First-principles data

In3Al3N5P (P3m1), +0.8% biaxial strain in the (0001) plane by PBEsol (remark: doubtful) => E(ε) − E(0) 0.704 meV atom⁻¹
ZrNb2WN4 (Cm) by MACE-MPA-0 (machine-learned potential) => formation energy from the elements -0.9 eV/atom
GaAlO3 (Cm), -2.25% biaxial strain in the (100) plane, other dimensions held by PBEsol => E(ε) − E(0) 14.97 meV atom⁻¹, avg. in-plane stress (+ = tension) -10.70 GPa
YSc2Al2N5 (R-3m) by PBE => volume per atom 11 Å3/atom